r²SCAN predicts that AlMnCa₂S₅ [Cmc2₁] has a mean Mn spin moment together with the spin it induces in its surroundings of 4 μ_B.